First-principles data

Q: What does RPBE give for GaN [P63mc] (wurtzite structure, in hydrostatic tension)?
A: The σ_hyd (tensile, mean linear strain 0.8%) is 3.65 GPa, the σ_hyd (tensile, mean linear strain 2%) is 8.38 GPa, the σ_hyd (tensile, mean linear strain 4%) is 14.5 GPa, the σ_hyd (tensile, mean linear strain 6%) is 18.9 GPa, the σ_hyd (tensile, mean linear strain 8%) is 21.8 GPa and the σ_hyd (tensile, mean linear strain 10%) is 23.6 GPa.